Q: What does vdW-DF-cx give for PtY5Te4(110) (I4/mmm) (11.9-Å-thick slab)?
A: The average DOS within approximately ±0.2 eV of the Fermi level is 0.628 states/eV per atom.